First-principles data

RPBE//rev-vdW-DF2 run on C5H4Et adsorbed on Rh(100), in-plane cell area 1.82 nm² (remark: not checked against measurements) finished: mean formation energy per adsorbate (0.6 per nm², against CH4(g) and H2(g)) = 6.68 eV, mean formation energy per adsorbate (1.1 per nm², against CH4(g) and H2(g)) = 6.86 eV, mean formation energy per adsorbate (1.7 per nm², against CH4(g) and H2(g)) = 6.95 eV, mean formation energy per adsorbate (2.2 per nm², against CH4(g) and H2(g)) = 7.01 eV, mean formation energy per adsorbate (2.8 per nm², against CH4(g) and H2(g)) = 7.14 eV
r2SCAN run on amorphous In-Ga oxide (In:Ga = 1:2), In atom (bonded to 5 O; to 6 O without the defect; 2.54 Å from the defect) at interstitial H (charge -1; as a hydroxyl; nearest metals Ga at 2.3 Å, In at 2.5 Å, In at 2.5 Å, In at 2.8 Å and Ga at 3.1 Å) (remark: not checked against measurements; a learned potential made the glass; metals trap two of the electrons, and in HSE06 such forms are almost never as stable as charge +1; includes a lasting rearrangement of the glass; without the cell's charged background, about 0.2 eV higher per unit of positive charge; with the core hole its sign may differ) finished: initial-state In 1s binding-energy shift (relative to its element's mean in the defect-free film) = -0.09 eV, initial-state In 1s binding-energy shift (relative to the same atom without the defect) = 0.61 eV